Q: What does r2SCAN+rVV10 give for one Ga atom on a free-standing octahedral (1T) HfSe₂ monolayer missing one Se atom from its upper face (at the highest point of the minimum-energy path through the sheet)?
A: The height above the sheet's mid-plane is -1.87 Å, the Bader charge of Ga is 0.05 e, the shortest Ga-Se distance is 2.44 Å, the shortest Ga-Hf distance is 2.66 Å and the deformation energy of the sheet is 1.80 eV.

Q: What does r2SCAN+rVV10 give for single Ir atom on freestanding InSe monolayer with one Se vacancy in the top Se layer (adsorbed state for incidence from below) (remark: this method missed its lab check)?
A: The height above the sheet's mid-plane is -2.71 Å.

Task: estimate the r2SCAN+rVV10 result for one Ir atom on a free-standing 1H-MoSe₂ sheet with an O impurity on one Se site of the upper surface (binding site reached from above the sheet) (remark: this method missed its lab check).
Answer: height above the sheet's mid-plane 2.27 Å

Q: What does r2SCAN+rVV10 give for one Hf atom on free-standing monolayer h-BN with a 21.8° tilt boundary of pentagons and heptagons, with B-B bonds (where it lands from below) (remark: this method missed its lab check)?
A: The height above the sheet's mid-plane is -1.84 Å.

Task: estimate the r2SCAN+rVV10 result for single Ta atom on freestanding InSe monolayer with one Se vacancy in the top Se layer (at the global energy minimum) (remark: a lower state that displaces an atom of the sheet isn't counted).
Answer: height above the sheet's mid-plane 1.19 Å, Bader charge of Ta 0.88 e, Hirshfeld moment of Ta 0.66 μB, net spin moment 1 μB, shortest Ta-In distance 2.64 Å and shortest Ta-Se distance 2.75 Å

Q: What does r2SCAN+rVV10 give for lone lead atom on a free-standing one-layer 1H-MoS₂ membrane with a top-side S vacancy dimer (binding site reached from above the sheet) (remark: this method missed its lab check)?
A: The height above the sheet's mid-plane is 2.45 Å.

Task: estimate the r2SCAN+rVV10 result for one Au atom on free-standing monolayer 1T-ZrS2 with one S vacancy in the upper face (at the transition state for passing through).
Answer: height above the sheet's mid-plane -0.18 Å, Bader charge of Au -0.69 e, shortest Au-Zr distance 2.56 Å, shortest Au-S distance 2.61 Å and deformation energy of the sheet 1.33 eV

Task: estimate the r2SCAN+rVV10 result for one Cr atom on free-standing monolayer 1T-HfS2 with one S vacancy in the upper face (where it lands from above) (remark: this method missed its lab check).
Answer: height above the sheet's mid-plane 2.06 Å

Task: estimate the r2SCAN+rVV10 result for one Rh atom on a free-standing 1H-WS₂ sheet with an O impurity on one S site of the upper surface (adsorbed state for incidence from below) (remark: this method missed its lab check).
Answer: height above the sheet's mid-plane -2.76 Å

Q: What does r2SCAN+rVV10 give for one Ta atom on free-standing monolayer h-BN with a Stone-Wales defect (where it lands from below) (remark: this method missed its lab check; the atom heals the defect)?
A: The height above the sheet's mid-plane is -1.75 Å.

Task: estimate the r2SCAN+rVV10 result for one Fe atom on free-standing monolayer 1T-PtSe2 with one Se vacancy in the upper face (where it lands from below) (remark: this method missed its lab check).
Answer: height above the sheet's mid-plane -1.32 Å

Q: What does r2SCAN+rVV10 give for single Mg atom on freestanding InSe monolayer with one Se vacancy in the top Se layer (binding site reached from above the sheet) (remark: this method missed its lab check)?
A: The height above the sheet's mid-plane is 3.00 Å.